PBEsol predicts that a 2D sheet of Sn2Ge2Se7O (remark: doubtful: the cell and its end members may not have kept one structure) has a mixing enthalpy ΔH_mix with respect to SnGeO4 and SnGeSe4 in the same 2D structure of 79.21 meV/atom.